Computed values

At the optB88-vdW level, Zn2HfSnO6 (space group R3, rhombohedral) ((1+1) SL) (remark: doubtful: it includes the strain energy of another functional's geometry) shows an enthalpy of formation of -2.33 eV atom⁻¹.
According to r²SCAN, TaNbPd (space group P4/nbm, tetragonal) ((2+2) SL) has an enthalpy of formation of -0.09 eV atom⁻¹.